Computed values

hybrid DFT (HSE06) predicts that the (001) surface of InMoO4 (space group P21/c) (ending in O over O and Mo, from the bulk band edges) has an ionization potential of 6.52 eV. r2SCAN+rVV10 gives the (001) surface of Sb4Se3S3 (space group Pmc21) (ending in S over Sb, from the bulk band edges) an ionization potential of 5.61 eV.